{"compound": "ZrTi2PdSi4", "space_group": "Pm", "method": "DFT-r2SCAN", "D(E) averaged from about 0.2 eV below to about 0.2 eV above EF [states/eV per atom]": 0.418}
{"compound": "TaMnPd6", "space_group": "P4/mmm", "method": "DFT-r2SCAN", "D(E) averaged from about 0.2 eV below to about 0.2 eV above EF [states/eV per atom]": 0.311, "spin polarization around the Fermi energy [%]": 15.17, "maximum spin magnetic moment on a single atom [μB]": 4.370, "orbital contribution to the magnetic moment of the most magnetic element [μB]": 0.010}
{"compound": "Cd2SnZnO4", "space_group": "P2/m", "system": "under 16 GPa", "method": "TPSS", "D(E) averaged from about 0.2 eV below to about 0.2 eV above EF [states/eV per atom]": 0.103}
{"compound": "ordered Ge1.5Si1.5C", "space_group": "Pm", "system": "(001) biaxial strain, ε∥ = +1.5%, ε⊥ = 0", "method": "DFT-PBEsol", "D(E) averaged from about 0.2 eV below to about 0.2 eV above EF [states/eV per atom]": 0.196, "E_strain [meV per atom]": 5.093, "mean biaxial stress (tension positive) [GPa]": 3.596}
{"compound": "CoNi3Mn2", "space_group": "P3m1", "method": "DFT-r2SCAN", "D(E) averaged from about 0.2 eV below to about 0.2 eV above EF [states/eV per atom]": 1.124, "spin polarization around the Fermi energy [%]": -28.79, "maximum spin magnetic moment on a single atom [μB]": 2.258}
{"compound": "W2RuPt", "space_group": "Pmmm", "method": "DFT (LDA)", "D(E) averaged from about 0.2 eV below to about 0.2 eV above EF [states/eV per atom]": 0.568, "Fermi-surface average of vF [10⁵ m/s]": 5.242}
{"compound": "TaWNiAl", "space_group": "F-43m", "method": "r2SCAN+rVV10", "D(E) averaged from about 0.2 eV below to about 0.2 eV above EF [states/eV per atom]": 0.620, "Fermi-surface average of vF [10⁵ m/s]": 2.039}
{"compound": "Hf2Co2Pt", "space_group": "P4/mbm", "method": "DFT-PBEsol", "D(E) averaged from about 0.2 eV below to about 0.2 eV above EF [states/eV per atom]": 0.969, "spin polarization around the Fermi energy [%]": 5.34, "G_VRH [GPa]": 54.83, "modulus of elasticity (Hill average) [GPa]": 150.4, "C11 [GPa]": 271.8, "C12 [GPa]": 155.8}
{"compound": "Hf2Ni3Si4", "space_group": "P-3m1", "method": "OFR2", "D(E) averaged from about 0.2 eV below to about 0.2 eV above EF [states/eV per atom]": 0.350}
{"compound": "Hf6NiBi2", "space_group": "P-62m", "method": "DFT (LDA)", "D(E) averaged from about 0.2 eV below to about 0.2 eV above EF [states/eV per atom]": 0.645}
{"compound": "Ti2Ag", "space_group": "I4/mmm", "system": "uniaxially strained by -2.25% along [001]", "method": "r2SCAN+D3(BJ)", "D(E) averaged from about 0.2 eV below to about 0.2 eV above EF [states/eV per atom]": 0.491, "Fermi-surface average of vF [10⁵ m/s]": 4.128, "E_strain [meV per atom]": 1.159, "uniaxial stress σ (positive in tension) [GPa]": -1.330}
{"compound": "AuGaSSe", "space_group": "P3m1", "system": "using the InGaSSe cell parameters", "method": "DFT (LDA)", "D(E) averaged from about 0.2 eV below to about 0.2 eV above EF [states/eV per atom]": 0.713, "Fermi-surface average of vF [10⁵ m/s]": 3.985}
{"compound": "C15 uranium dialuminide", "system": "uniaxially strained by +0.8% along [001]", "method": "DFT-PBEsol", "D(E) averaged from about 0.2 eV below to about 0.2 eV above EF [states/eV per atom]": 1.770, "spin polarization around the Fermi energy [%]": 35.58, "maximum spin magnetic moment on a single atom [μB]": 1.959, "E_strain [meV per atom]": 0.753, "uniaxial stress σ (positive in tension) [GPa]": 1.553}
{"compound": "Au8Ag", "space_group": "I4/mmm", "method": "DFT-r2SCAN", "D(E) averaged from about 0.2 eV below to about 0.2 eV above EF [states/eV per atom]": 0.258}
{"compound": "KMnOSe", "space_group": "P4/nmm", "method": "PBEsol+U+SOC", "remark": "not the ground state", "D(E) averaged from about 0.2 eV below to about 0.2 eV above EF [states/eV per atom]": 0.514, "maximum spin magnetic moment on a single atom [μB]": 4.338, "magnitude of the largest atomic orbital magnetic moment [μB]": 0.047}
{"compound": "Au7Al3", "space_group": "C2/m", "method": "DFT-r2SCAN", "D(E) averaged from about 0.2 eV below to about 0.2 eV above EF [states/eV per atom]": 0.225}
{"compound": "layered perovskite Sr2RuO4", "space_group": "I4/mmm", "system": "at 15 GPa", "method": "MS2", "D(E) averaged from about 0.2 eV below to about 0.2 eV above EF [states/eV per atom]": 0.440}
{"compound": "Ta3WS6", "space_group": "R3", "method": "MN15-L", "D(E) averaged from about 0.2 eV below to about 0.2 eV above EF [states/eV per atom]": 0.504}
{"compound": "NiAg2CuIn2", "space_group": "P3m1", "system": "biaxially strained by -1.5% in the (0001) plane", "method": "DFT-r2SCAN", "D(E) averaged from about 0.2 eV below to about 0.2 eV above EF [states/eV per atom]": 0.293, "E_strain [meV per atom]": 4.880, "mean biaxial stress (tension positive) [GPa]": -2.853}
{"compound": "Fe3Pt2Ni", "space_group": "C2/m", "system": "under 9 GPa", "method": "AM05", "D(E) averaged from about 0.2 eV below to about 0.2 eV above EF [states/eV per atom]": 0.736, "spin polarization around the Fermi energy [%]": -43.46, "maximum spin magnetic moment on a single atom [μB]": 2.706}
{"compound": "Eu2InBi5", "space_group": "I4/mmm", "method": "DFT-HSE06", "remark": "not the ground state", "D(E) averaged from about 0.2 eV below to about 0.2 eV above EF [states/eV per atom]": 0.503, "spin polarization around the Fermi energy [%]": 0.21, "G_VRH [GPa]": 15.10, "modulus of elasticity (Hill average) [GPa]": 40.70, "C11 [GPa]": 73.35, "C12 [GPa]": 24.70}
{"compound": "Mo3Co3Cu", "space_group": "R3m", "system": "under 12 GPa", "method": "DFT-r2SCAN", "D(E) averaged from about 0.2 eV below to about 0.2 eV above EF [states/eV per atom]": 0.732, "spin polarization around the Fermi energy [%]": -18.70, "maximum spin magnetic moment on a single atom [μB]": 1.650}
{"compound": "Au3Pd", "space_group": "I4/mmm", "system": "on the lattice of Au3Cu", "method": "DFT-PBEsol", "D(E) averaged from about 0.2 eV below to about 0.2 eV above EF [states/eV per atom]": 0.309, "G_VRH [GPa]": 45.88, "modulus of elasticity (Hill average) [GPa]": 128.9, "C11 [GPa]": 259.6, "C12 [GPa]": 216.7, "C13 [GPa]": 203.3}
{"compound": "CoNiCuAl2", "space_group": "P3m1", "system": "under 12 GPa", "method": "DFT-HSE06", "D(E) averaged from about 0.2 eV below to about 0.2 eV above EF [states/eV per atom]": 0.338}